Calculated properties

GeSi<sub>2</sub> in C222<sub>1</sub>, orthorhombic
functional: r2SCAN+rVV10
elastic shear modulus: 49 GPa
Young's modulus (Y): 121 GPa

HgIn<sub>2</sub>GeN<sub>4</sub> in I-42m, tetragonal
functional: r2SCAN+rVV10
elastic shear modulus: 60 GPa
Young's modulus (Y): 158 GPa

Li<sub>9</sub>Hf<sub>27</sub>N<sub>32</sub> in R-3m, rhombohedral
functional: DFT (r2SCAN)
elastic shear modulus: 167 GPa
Young's modulus (Y): 400 GPa

BaCaFeCu3As4 in Cmmm
functional: DFT (r2SCAN)
elastic shear modulus: 32 GPa
Young's modulus (Y): 82 GPa

Ac<sub>4</sub>Ti<sub>3</sub>O<sub>12</sub> in I4/mmm, tetragonal
functional: DFT (r2SCAN)
elastic shear modulus: 68 GPa
Young's modulus (Y): 174 GPa

Mn6Fe4Ge5Si in Amm2
functional: DFT (r2SCAN)
elastic shear modulus: 54 GPa
Young's modulus (Y): 141 GPa

NaSiSe2 in P2/m
functional: r2SCAN+rVV10
elastic shear modulus: 16 GPa
Young's modulus (Y): 40 GPa

Y<sub>2</sub>BeO<sub>4</sub> in Pnma, orthorhombic
functional: DFT (r2SCAN)
elastic shear modulus: 64 GPa
Young's modulus (Y): 163 GPa